DFT results

HLE17 run on Rb2K2AuBr2Cl [P2/m] finished: calculated band gap = 3.89 eV
HSE06+D3(BJ) run on Pt2SSe5V [#8] finished: calculated band gap = 0.39 eV
r²SCAN-L run on Mo2S3Se3Ta [#8], freestanding sheet, 1 monolayer finished: calculated band gap = 0.00 eV
hybrid DFT (HSE06) run on ClCsF [#139] finished: calculated band gap = 4.95 eV
hybrid DFT (HSE06) run on (110) AlIrMnNb surface [#216], 4.3-Å-thick slab finished: calculated band gap = 0.00 eV
HISS run on (11-20) GeMg4Rh2Sn surface [#187], 11.0-Å-thick slab finished: calculated band gap = 0.00 eV
hybrid DFT (HSE06) run on GeSe3Sn2 [#156] finished: calculated band gap = 0.41 eV
PBEsol+DMFT run on Fe8N, (101) surface slab, thickness ≈ 8 Å finished: calculated band gap = 0.00 eV
rMS-RPBEl run on Ag3AuC8K4 [#69] finished: calculated band gap = 2.69 eV
DFT (r2SCAN) run on CdZn4S2Se3 [Imm2], (100) surface, 5.9 Å film finished: calculated band gap = 2.30 eV
HSEsol+SOC run on NbW2Mo [Fm-3m], (110) surface, 6.7 Å film finished: calculated band gap = 0.00 eV
hybrid DFT (HSE06) run on InPd2Zr, (110) surface slab, approx. thickness 7 Å, Ga instead of the outermost In finished: calculated band gap = 0.00 eV
hybrid DFT (HSE06) run on AsP3 [#146] finished: calculated band gap = 1.71 eV
DFT (r2SCAN) run on Cd4ZnS5 [Imm2], (100) surface, 6.1 Å film finished: calculated band gap = 2.26 eV
DFT (PBEsol) run on (100) C2NbSi surface [#31], 4.8-Å-thick slab finished: calculated band gap = 0.00 eV
sX-LDA run on Ba2CaS3 [#71] finished: calculated band gap = 2.66 eV